DFT results

| Crystal | Symmetry | Case | Method | Result |
|---|---|---|---|---|
| O10 Ta3 V1 | No. 8 | - | PET-MAD-S 1.6 (machine-learned potential) | atomic volume 16.9 Å³/atom |
| B20 nickel monosilicide | No. 198 | +2% uniaxial deformation along [001] | PET-OMat-S (machine-learned potential) | strain energy per atom 1.166 meV/atom; σ (uniaxial, tension positive) 1.489 GPa |
| ordered Cd₀.₂₅Hg₀.₇₅Te | No. 215 | - | SevenNet-l3i5 (machine-learned potential) | isotropic aggregate VP 2.686 km/s; S-wave velocity of the polycrystalline material 1.322 km/s; Debye temperature derived from elastic moduli 132.8 K |
| Co1 Pt2 Ru1 Si4 | No. 6 | - | LDA | net magnetization 0.00 Bohr magnetons per atom |